compound & symmetry & case & functional & remark & DOS within ~0.2 eV of E$_F$ [states/eV per atom] \\
\hline
Ag$_3$Au$_2$Pd$_2$ & C2/m & - & HSE06 & - & 0.240 \\
(10$\bar{1}$0)-oriented In$_3$CuIr$_2$Mg$_3$ surface & P$\bar{6}$2m & slab thickness = 19.8 Å & r2SCAN+D3(BJ)-ATM & doubtful & 0.382 \\